With r2SCAN+rVV10, we obtain for C₈H₉NO (P1̄) a hole mass (at 18° from [01−1]) of 5.4 m_e, a hole mass (at 6° from [111]) of 9.9 m_e and a hole mass (at 22° from a) of 23 m_e.
With r²SCAN, we obtain for SrIrZn₂Ga (P4/mmm) a width of hyperbolic range of 0.00 eV and a mean interband ε2 from 800 to 2500 nm of 2.0.
Calculations on LiSn₂F₅ (Cc) with HSE yield a calculated least direct gap of 4.64 eV, a calculated band gap with spin-orbit coupling of 4.16 eV and a calculated least direct gap with spin-orbit coupling of 4.59 eV.
Calculations on Am5Tc2O12 (C2/m) with r²SCAN yield a magnetisation of 1.27 T and a spin polarisation at Fermi level of 100 %.
With r²SCAN, we obtain for Sc₅Mg₂Rh₂In (P4/mbm) a states at the Fermi level of 0.75 per eV per atom.
With r²SCAN, we obtain for AgPS₃ (C2/m) an electron density of states mass of 1.6 m_e, an effective density of conduction states at 300 K of 4.9e+19 per cm³, a distance to the next conduction band of 0.77 eV, a hole mass of 2.1 m_e, a hole density of states mass of 6.1 m_e and an effective density of valence states at 300 K of 3.8e+20 per cm³.
With r2SCAN+rVV10, we obtain for C₁₈H₂₄CdN₁₀O₆ (P1̄) an electron effective mass of 48.00 m_e.
With r2SCAN+rVV10, we obtain for YBr₂Cl (C2/m) a volume of 33.4 Å³/atom.
Calculations on ScTi₅Zn₆ (C2/m) with r²SCAN yield a mean Bader charge (Sc) of 1.42 e, a mean Bader charge (Ti) of 1.05 e and a mean Bader charge (Zn) of -1.11 e.
Calculations on KCuPu₂S₄ (Cmcm) with r²SCAN yield an energy above hull of 0.0 meV/atom, a cohesive energy of 4.64 eV/atom, a density of 6.23 g/cm³ and a formation energy with spin-orbit coupling of -1.737 eV/atom.
With r²SCAN, we obtain for MgHf₂Ag (P4mm) a reflectance (450 nm) of 59 %, a reflectance (550 nm) of 59 %, a reflectance (633 nm) of 58 % and a reflectance (650 nm) of 59 %.
Calculations on ZrPd₉Au₂ (P4/mmm) with r²SCAN yield a mean Bader basin volume (Zr) of 12.1 Å³, a mean Bader basin volume (Pd) of 15.7 Å³ and a mean Bader basin volume (Au) of 17.5 Å³.